DFT results

α-aluminium oxide (R-3c), Co_Al center, charge +1, spin 1/2, about C3 symmetry, nucleus: Al with 6 O at 1.84 to 2.04 Å, 3.57 Å from the atom with the most spin, mean of 3 alike by r2SCAN on HSE06 geometries (remark: the isotropic part lacks core polarization) -> isotropic ²⁷Al hyperfine coupling a 0.87 MHz, axial ²⁷Al hyperfine coupling b (A∥ = a + 2b) 0.65 MHz
w-aluminium nitride, nearest-neighbor Hf_Al–Vac_Al pair, charge 0, spin 1, about Cs symmetry, nucleus: Al with 4 N at 1.87 to 1.89 Å, 1.87 Å from the atom with the most spin, mean of 2 alike, the higher in isotropic coupling's size of 2 such by r2SCAN on HSE06 geometries (remark: the isotropic part lacks core polarization) -> isotropic ²⁷Al hyperfine coupling a -15.3 MHz, axial ²⁷Al hyperfine coupling b (A∥ = a + 2b) 0.43 MHz